DFT results

Q: What does DFT-HSE06 give for Bi on Si's site in Si2N2O (Cmc21) (charge 0, spin 1/2, about C1 symmetry, nucleus: Bi with 1 O at 2.10 Å and 3 N at 2.10 to 2.12 Å, part of the defect, 2.1 Å from the atom with the most spin) (remark: the isotropic part lacks core polarization)?
A: The principal ²⁰⁹Bi hyperfine value (smallest in size) is 19499 MHz, the principal ²⁰⁹Bi hyperfine value (middle in size) is 19654 MHz and the principal ²⁰⁹Bi hyperfine value (largest in size) is 19812 MHz.

Task: estimate the DFT-HSE06 result for the Bi_Ga defect in monoclinic Ga₂O₃ (charge +1, spin 1/2, on the Ga site with 6 O at a mean 2.00 Å, about Cs symmetry, nucleus: Bi with 6 O at 2.14 to 2.25 Å, part of the defect and with the most spin) (remark: the isotropic part lacks core polarization).
Answer: principal ²⁰⁹Bi hyperfine value (smallest in size) 29922 MHz, principal ²⁰⁹Bi hyperfine value (middle in size) 29947 MHz and principal ²⁰⁹Bi hyperfine value (largest in size) 29955 MHz